DFT results

Ag2Cr2O7 (space group C2/m); r2SCAN shifted to the HSE06 gap; calculated offset of the absorption onset above the band gap: 0.16 eV; threshold energy for direct absorption of 10 per micrometer: 2.19 eV; optical absorption coefficient for vertical transitions at a wavelength of 589 nm: 0.00 per μm; ideal solar conversion efficiency of a 0.5 micron thick PV cell without phonon-assisted absorption: 18.0 %
Li3Ho2BiSe6 (space group C2/m); r2SCAN; Vzz(Bi): -4.95 ×10²¹ V/m²; asymmetry parameter of the electric field gradient at Bi: 0.42; absolute value of eQV_zz/h at the bismuth nucleus: 50.5 MHz; Bi NQR frequency ν_NQR (highest line): 8.29 MHz